Computed values

* CuPS4 (C2/c): r2SCAN+rVV10 and r2SCAN h⁺ polaron eff. mass 2.7 m0
* rubidium phosphide (Rb2P3) (Fmmm), negative charge carriers (e⁻): HSE06+SOC S (600 K, doping 1e+18 cm⁻³) -596 μV K⁻¹, S (600 K, doping 1e+19 cm⁻³) -401 μV K⁻¹, S (600 K, doping 1e+20 cm⁻³) -224 μV K⁻¹, S (600 K, doping 1e+21 cm⁻³) -100 μV K⁻¹